crystal, space group, system, method, remark, result
WVO4, Cmmm, -, PET-OMat-S (machine-learned potential), doubtful: it relaxed to a cell whose proportions differ from the given one's by over 8%, bulk modulus K 211 GPa
Hg6S2Se3Te, P3m1, -, LDA, -, volume per atom 27.6 A^3/atom
YTaO4, P21, (001) in-plane biaxial strain of +1%, revPBE, -, hole effective mass (harmonic mean over directions) 2.027 m0
InCu2, P-3m1, fixed AgCu2 cell, vdW-DF-cx, -, DOS near E_F (about ±0.2 eV) 0.291 states/eV per atom
GaAlNAs, P3m1, +3% uniaxial deformation along [1-100], rev-vdW-DF2, -, calculated energy gap 0.00 eV
Zr2InS3, P-3m1, at 0.5 GPa, PBEsol, -, DOS near E_F (about ±0.2 eV) 0.468 states/eV per atom
SrCaF4, R-3m, -, PBE, -, a 4.034 angstrom; c 39.34 angstrom; mass density 3.661 g/cm^3; mean NN distance 2.413 angstrom
Ga2AlN3, P63mc, (10-10) in-plane biaxial strain of -3%, MACE-MPA-0 (machine-learned potential), -, volume per atom 10.9 A^3/atom